Computed values

compound; space group; system; method; remark; M_tot per cell [μB]; highest spin moment of any atom [μB]
monoclinic ordered Sc0.125Ga0.625Al0.25N; Cm; substitutional Fe impurity at the Ga site (site 5 of 5), 1 of 10 replaced; mBEEF; -; 5; 3.935
trigonal barium magnesium iron hydride (BaMg2FeH8); P-3m1; substitutional Ga impurity at the Mg site, 1 of 6 replaced; rMS-RPBEl; doubtful: the moment doesn't fit the electron count, so bands are partly filled on this k-mesh; 0.502; 0.081
monoclinic potassium gold copper arsenide (K4AuCuAs2); C2/m; substitutional Sr impurity at the K site, 1 of 16 replaced; DFT (r2SCAN); doubtful; 0.250; 0.017
orthorhombic ordered CdSe0.5Te0.5; Pmc2_1; substitutional As impurity at the Se site, 1 of 8 replaced; DFT (PBEsol); doubtful; 0.244; 0.051
monoclinic ordered In0.75Al0.25P0.75Sb0.25; Pm; neutral native Sb interstitial, 32 atoms per supercell; MGGAC; -; 1; 0.207
orthorhombic MgSiN2; -; substitutional Au impurity at the Si site, 12.5% Au-doped; DFT (PBEsol); -; 3; 0.635
W6PCl17; Imm2; neutral W vacancy (8-fold site), 24-atom cell; DFT (r2SCAN); -; 0.000; 0.397
orthorhombic calcium tin oxide (Ca2SnO4); Imma; substitutional vanadium impurity at the Sn site, 1 of 4 replaced; DFT (PBEsol); -; 1; 0.795